First-principles data

When 1T-SnSe2 (space group No. 164) is calculated with GW (G0W0 from PBE), the calculated band gap is 0.80 eV. In experiments on it, the band gap is 1.02 eV. When PbSiGe2 (space group No. 25) is calculated with rSCAN (remark: doubtful), the density of states within about 0.2 eV of the Fermi level is 0.044 states/eV per atom. When RuCo2NiSi8 (space group P2/m) is calculated with PBE, the density of states within about 0.4 eV of the Fermi level is 0.360 states/eV per atom. We ran PBE+U on MnSnO3 (space group No. 148) (fixed MnGeO3 cell) and found that its net moment is 0.00 μB per atom.